DFT results

1. Cu (111), bare, reaction C2H5S* + H2 → EtSH + H* at a full inhibitor layer of ethanethiol (bound by EtSH → C2H5S* + ½ H2; 6.1 per nm²), 1.48 nm² cell: RPBE//r2SCAN+rVV10 (remark: r2SCAN+rVV10 missed its lab check on layers' densities and losses) reaction energy (from the separated reactants to the adsorbed products) 0.70 eV, reaction energy (from the separated reactants to the separated products) 0.18 eV, desorption energy of the gaseous product -0.52 eV
2. initially bare TiN(100), then modified (N replaced by O: 2.8 per nm²), recoil ejection of O from the surface, kick along the outward normal to the O atom, which has 5 O-Ti bonds to the surface and lies 0.14 Å below the highest atom, 0.71 nm² cell at 0 K, one trajectory after a recoil of 9.485 eV: r2SCAN molecular dynamics gain in potential energy (at 5.09 fs) 0.53 eV, gain in potential energy (at 10.43 fs) 1.72 eV, gain in potential energy (at 15.27 fs) 3.04 eV, gain in potential energy (at 21.95 fs) 4.79 eV, gain in potential energy (at 30.11 fs) 6.27 eV, gain in potential energy (at 38.32 fs) 7.19 eV
3. single Rh adatom at an Mn-substituted A-type step of Rh(111), with every second edge atom replaced by Mn: transition-state theory on PBEsol (remark: the same calculation in r2SCAN+rVV10 missed its lab check on barriers; the adatom is metastable, as it's lower once it enters or rearranges the surface; the added element's arrangement is assumed) rate per path of hopping along the step's foot (25 °C) 0.010 s⁻¹, rate per path of hopping along the step's foot (100 °C) 9.7 s⁻¹, rate per path of hopping along the step's foot (250 °C) 23000 s⁻¹, rate per path of hopping along the step's foot (400 °C) 1.7e+06 s⁻¹
4. Ge (space group Fd-3m), periodically ordered alloy containing 1 Sn_Ge per 2 Ge lattice sites, neutral GeSn cell of symmetry F-43m, in shear on (111) along [11-2], other stresses relaxed: HSE06 on r2SCAN geometries (remark: not checked against measurements; a rough estimate, from a coarse k-mesh; earlier instabilities weren't tested) ideal shear strength (estimated at r2SCAN's peak strain) 4.29 GPa
5. initially bare rutile SnO2(110), after replacing 4.7 O per nm² by 2 Cl each, 1.29 nm² cell: r2SCAN+rVV10 (remark: sensitive to the slab's thickness) mean Bader charge before the modification (surface Sn bonded to 1 Cl of the added atoms) 2.53 e, mean Bader charge after the modification (surface Sn bonded to 1 Cl of the added atoms) 2.52 e, mean length of the intact back bonds to O before the modification (surface Sn bonded to 1 Cl of the added atoms) 2.035 Å, mean length of the intact back bonds to O after the modification (surface Sn bonded to 1 Cl of the added atoms) 2.086 Å
6. β-Si3N4 (space group P63/m), Si on N's site next to a vacancy of N, on the N site with 3 Si neighbours at a mean 1.73 Å and the N site with 3 Si neighbours at a mean 1.74 Å, net spin 1 μB at charge +3 and 0 μB at charge +2: HISS (remark: the pair isn't bound at some charges; such values missed their lab check) emission width at 0 K (electron capture at charge +3) 0.56 eV
7. the reaction CHNH2* → CHNH* + H* on Ru(10-11): rev-vdW-DF2 (remark: this method missed its lab check) activation barrier from the adsorbed reactant 0.67 eV
8. aqueous cleavage of the Si-O bond of Si(OH)3-OC2H5 (a cluster model of deposited SiO2) by F⁻, 3 further explicit waters, etchant at 1 mol/L, associative path: LC-ωPBE-D3(BJ)/SMD//B3LYP-D4 (remark: this method missed its lab check; the change with temperature is unreliable) log10 of the Eyring rate per bond in s⁻¹ (80 °C, 1 mol/L of etchant) -1.3
9. reaction BC* → B* + C* on Ru/Si-terminated CsCl-type RuSi(110): rev-vdW-DF2 (remark: this method missed its lab check; the surface itself rearranges) activation barrier from the adsorbed reactant 1.27 eV
10. precomplex for the vapor-phase addition of HfCl4 to cyclic OSiH2OSiH2OSiH2OSiH2 forming Hf(OSiH2OSiH2OSiH2OSiH2Cl)Cl3, singlet; second reactant: a molecular model of a siloxane ring of four Si; surface modeled: silica: r2SCAN-D4//ωB97X-D3(BJ) (remark: not checked against measurements) enthalpy at 298 K relative to the separated reactants -39.6 kJ/mol
11. NH adsorbed on Ni(111), 0.85 nm² cell: rev-vdW-DF2 (remark: not checked against measurements; the surface itself rearranges; at best metastable in rev-vdW-DF2) mean formation energy per adsorbate (15.3 per nm², against NH3(g) and H2(g)) 0.80 eV
12. gas-phase dissociation HfCl3(NEt2) → HfCl2(NEt2) + Cl: PBE0-D3(BJ)//ωB97X-D3(BJ) (remark: not checked against measurements) bond dissociation energy at 0 K 5.27 eV